First-principles data

Sc2CoNi(110) surface (Fm-3m) by r²SCAN+rVV10 -> surface formation energy 1.94 J m-2
Hf12Ti8Be2Ga5Sb9(0001) surface (P-62m) by PBEsol -> surface formation energy 1.71 J m-2
ZnGaAlGeN4(010) surface (Pc) by r2SCAN -> surface formation energy 1.94 J m-2
Sn4As3Se(001) surface (I4/mmm) by r2SCAN -> surface formation energy 0.34 J m-2
Rb2Si4O9(111) surface (P-1) by r2SCAN -> surface formation energy 0.52 J m-2
hexagonal CdTe(21-30) surface by r2SCAN -> surface formation energy 0.24 J m-2
PF3(112) surface (Pnma) by r²SCAN+rVV10 -> surface formation energy 0.08 J m-2
AgCdSbSe4 (I-4), (100) surface by r²SCAN+rVV10 -> surface formation energy 0.35 J m-2
FePtSb6(010) surface (C2/m), treated as non-magnetic by r2SCAN -> surface formation energy 0.86 J m-2
WO3(11-20) surface (R3c) by r2SCAN -> surface formation energy 0.94 J m-2
LiCaO(001) surface (P4_2/mmc) by r2SCAN (remark: perhaps lowered by a distortion) -> surface formation energy 0.36 J m-2
La12Ni5Bi(011) surface (Immm), treated as non-magnetic by r2SCAN -> surface formation energy 0.82 J m-2
Co3Ge3Si4(111) surface (Im-3m), treated as non-magnetic by r2SCAN -> surface formation energy 1.16 J m-2
KGeNbO5(100) surface (P-1) by r²SCAN+rVV10 (remark: perhaps lowered by a distortion) -> surface formation energy 1.02 J m-2
MgGa2N2(11-20) surface (P3m1) by r2SCAN -> surface formation energy 1.38 J m-2
Ni6SiO8 (Fm-3m), (210) surface by r²SCAN+U -> surface formation energy 1.65 J m-2